4H-carborundum (P6_3mc), fluorine at the carbon position, in its lowest form at each charge / DFT-HSE06 (remark: its two charges lie on unlike sites or axes; not checked against measurements) / transition level above the valence band top at a hydrostatic volume change of -1.5% (+3/+1): 1.053 eV / transition level above the valence band top at a hydrostatic volume change of +1.5% (+3/+1): 1.063 eV / transition level above the valence band top at -2% biaxial strain in the (001) plane (+3/+1): 0.892 eV / transition level above the valence band top at +2% biaxial strain in the (001) plane (+3/+1): 1.017 eV / transition level above the valence band top at -1% strain under uniaxial stress along [100] in the most favourable orientation (+3/+1): 0.920 eV / transition level above the valence band top at +1% strain under uniaxial stress along [100] in the most favourable orientation (+3/+1): 1.011 eV